Calculations on ZrPO4 in Cm with r2SCAN meta-GGA yield a maximum phonon wavenumber of 1214 cm⁻¹, a highest LO phonon frequency at Γ of 1214 cm⁻¹, an arithmetic mean of the phonon frequencies of 455 cm⁻¹, a θ_D (from mean phonon frequency) of 874 K, a width of the largest phonon bandgap of 60 cm⁻¹ and a ZPE of 84.7 meV per atom. With r2SCAN meta-GGA, we obtain for Ca3Ge(SO4)2(OH)6·3H2O in P63/mmc a maximum phonon wavenumber of 3624 cm⁻¹, a highest LO phonon frequency at Γ of 3624 cm⁻¹, an arithmetic mean of the phonon frequencies of 871 cm⁻¹, a θ_D (from mean phonon frequency) of 1670 K, a width of the largest phonon bandgap of 1816 cm⁻¹ and a ZPE of 161.9 meV per atom. Calculations on Sr2MgWO6 in I4/m with r2SCAN meta-GGA yield a maximum phonon wavenumber of 854 cm⁻¹, an arithmetic mean of the phonon frequencies of 335 cm⁻¹, a θ_D (from mean phonon frequency) of 642 K, a width of the largest phonon bandgap of 85 cm⁻¹, a ZPE of 62.2 meV per atom and a constant-volume specific heat capacity at 298 K of 0.408 kJ/(kg K). With r2SCAN meta-GGA, we obtain for AuInO2 in R-3m (remark: may be too low, without LO-TO splitting) a maximum phonon wavenumber of 672 cm⁻¹. Calculations on layered perovskite Sr2RuO4 in I4/mmm with r2SCAN meta-GGA (remark: has imaginary modes; may be too low, without LO-TO splitting) yield a maximum phonon wavenumber of 761 cm⁻¹. Calculations on BaBAsS4 in Pnma with r2SCAN+rVV10 yield a maximum phonon wavenumber of 955 cm⁻¹, a highest LO phonon frequency at Γ of 955 cm⁻¹, an arithmetic mean of the phonon frequencies of 265 cm⁻¹, a θ_D (from mean phonon frequency) of 508 K, a width of the largest phonon bandgap of 332 cm⁻¹ and a ZPE of 49.2 meV per atom. Calculations on C8H8CoN4O2S2 in P21/c with r2SCAN+rVV10 yield a maximum phonon wavenumber of 3219 cm⁻¹, an arithmetic mean of the phonon frequencies of 964 cm⁻¹, a θ_D (from mean phonon frequency) of 1849 K, a width of the largest phonon bandgap of 893 cm⁻¹, a ZPE of 179.3 meV per atom and a constant-volume specific heat capacity at 298 K of 0.932 kJ/(kg K). Calculations on delafossite copper(I) aluminate in R-3m with r2SCAN meta-GGA yield a maximum phonon wavenumber of 881 cm⁻¹, a highest LO phonon frequency at Γ of 881 cm⁻¹, an arithmetic mean of the phonon frequencies of 420 cm⁻¹, a θ_D (from mean phonon frequency) of 806 K, a width of the largest phonon bandgap of 0 cm⁻¹ and a ZPE of 78.1 meV per atom. With r2SCAN meta-GGA, we obtain for ZnSn2F6 in P21/c a maximum phonon wavenumber of 487 cm⁻¹, a highest LO phonon frequency at Γ of 487 cm⁻¹, an arithmetic mean of the phonon frequencies of 220 cm⁻¹, a θ_D (from mean phonon frequency) of 422 K, a width of the largest phonon bandgap of 23 cm⁻¹ and a ZPE of 40.9 meV per atom. Calculations on Ca4Bi6O13 in Amm2 with r2SCAN meta-GGA yield a maximum phonon wavenumber of 733 cm⁻¹, a highest LO phonon frequency at Γ of 715 cm⁻¹, an arithmetic mean of the phonon frequencies of 266 cm⁻¹, a θ_D (from mean phonon frequency) of 511 K, a width of the largest phonon bandgap of 36 cm⁻¹ and a ZPE of 49.5 meV per atom. With r2SCAN+U, we obtain for Mg6ZnCoO8 in P4/mmm a maximum phonon wavenumber of 688 cm⁻¹, a highest LO phonon frequency at Γ of 678 cm⁻¹, an arithmetic mean of the phonon frequencies of 370 cm⁻¹, a θ_D (from mean phonon frequency) of 710 K, a width of the largest phonon bandgap of 0 cm⁻¹ and a ZPE of 68.8 meV per atom. With r2SCAN+U, we obtain for CoSb2O6 (cobalt(II) antimonate) in P-31m a maximum phonon wavenumber of 698 cm⁻¹, a highest LO phonon frequency at Γ of 688 cm⁻¹, an arithmetic mean of the phonon frequencies of 393 cm⁻¹, a θ_D (from mean phonon frequency) of 754 K, a width of the largest phonon bandgap of 54 cm⁻¹ and a ZPE of 73.1 meV per atom. Calculations on ScAu4 in I4/m with r2SCAN meta-GGA yield a maximum phonon wavenumber of 225 cm⁻¹, an arithmetic mean of the phonon frequencies of 111 cm⁻¹, a θ_D (from mean phonon frequency) of 214 K, a width of the largest phonon bandgap of 70 cm⁻¹, a ZPE of 20.7 meV per atom and a constant-volume specific heat capacity at 298 K of 0.145 kJ/(kg K). Calculations on Ta2Te in P4/nmm with r2SCAN+rVV10 yield a maximum phonon wavenumber of 188 cm⁻¹, an arithmetic mean of the phonon frequencies of 125 cm⁻¹, a θ_D (from mean phonon frequency) of 241 K, a width of the largest phonon bandgap of 0 cm⁻¹, a ZPE of 23.3 meV per atom and a constant-volume specific heat capacity at 298 K of 0.148 kJ/(kg K). With r2SCAN+U, we obtain for ZnNi4O8 in R-3m (remark: may be too low, without LO-TO splitting) a maximum phonon wavenumber of 678 cm⁻¹. Calculations on PdCrO2 in R-3m with r2SCAN+U (remark: may be too low, without LO-TO splitting) yield a maximum phonon wavenumber of 711 cm⁻¹. With r2SCAN meta-GGA, we obtain for AgZnInF6 in P-31c a maximum phonon wavenumber of 492 cm⁻¹, a highest LO phonon frequency at Γ of 492 cm⁻¹, an arithmetic mean of the phonon frequencies of 235 cm⁻¹, a θ_D (from mean phonon frequency) of 450 K, a width of the largest phonon bandgap of 23 cm⁻¹ and a ZPE of 43.6 meV per atom. With r2SCAN+rVV10, we obtain for SrLaAgTe2Se in Cmcm a maximum phonon wavenumber of 177 cm⁻¹, a highest LO phonon frequency at Γ of 177 cm⁻¹, an arithmetic mean of the phonon frequencies of 100 cm⁻¹, a θ_D (from mean phonon frequency) of 192 K, a width of the largest phonon bandgap of 0 cm⁻¹ and a ZPE of 18.6 meV per atom. With r2SCAN meta-GGA, we obtain for BaSr2Y6O12 in P-6 a maximum phonon wavenumber of 618 cm⁻¹, a highest LO phonon frequency at Γ of 614 cm⁻¹, an arithmetic mean of the phonon frequencies of 283 cm⁻¹, a θ_D (from mean phonon frequency) of 542 K, a width of the largest phonon bandgap of 26 cm⁻¹ and a ZPE of 52.6 meV per atom. With r2SCAN meta-GGA, we obtain for BaSnTeO6 in P-31c a maximum phonon wavenumber of 692 cm⁻¹, a highest LO phonon frequency at Γ of 692 cm⁻¹, an arithmetic mean of the phonon frequencies of 364 cm⁻¹, a θ_D (from mean phonon frequency) of 698 K, a width of the largest phonon bandgap of 81 cm⁻¹ and a ZPE of 67.7 meV per atom. Calculations on C12H16N6Zn in Fddd with r2SCAN+rVV10 yield a maximum phonon wavenumber of 3444 cm⁻¹, an arithmetic mean of the phonon frequencies of 1154 cm⁻¹, a θ_D (from mean phonon frequency) of 2214 K, a width of the largest phonon bandgap of 795 cm⁻¹, a ZPE of 214.6 meV per atom and a constant-volume specific heat capacity at 298 K of 1.11 kJ/(kg K). With r2SCAN meta-GGA, we obtain for CsAuF4 in Immm a maximum phonon wavenumber of 627 cm⁻¹, a highest LO phonon frequency at Γ of 627 cm⁻¹, an arithmetic mean of the phonon frequencies of 227 cm⁻¹, a θ_D (from mean phonon frequency) of 436 K, a width of the largest phonon bandgap of 275 cm⁻¹ and a ZPE of 42.3 meV per atom. With r2SCAN meta-GGA, we obtain for CsBiF6 (caesium hexafluorobismuthate) in R-3 a maximum phonon wavenumber of 578 cm⁻¹, a highest LO phonon frequency at Γ of 578 cm⁻¹, an arithmetic mean of the phonon frequencies of 228 cm⁻¹, a θ_D (from mean phonon frequency) of 437 K, a width of the largest phonon bandgap of 261 cm⁻¹ and a ZPE of 42.4 meV per atom. Calculations on orthorhombic silicon(IV) sulfide with r2SCAN+rVV10 yield a maximum phonon wavenumber of 637 cm⁻¹, an arithmetic mean of the phonon frequencies of 304 cm⁻¹, a θ_D (from mean phonon frequency) of 583 K, a width of the largest phonon bandgap of 27 cm⁻¹, a ZPE of 56.5 meV per atom and a constant-volume specific heat capacity at 298 K of 0.655 kJ/(kg K).